Ta(CH3O)3(NH2) adsorbed on N-terminated ε-TaN(10-11) was studied in rev-vdW-DF2, where its internal Ta-N bond length of the adsorbate equals 2.18 angstrom.